Computed values

[SCAN+rVV10] In2GaP2Sb (space group Cm), (010) slab, d_slab = 6.3 Å: calculated VBM–CBM gap = 0.57 eV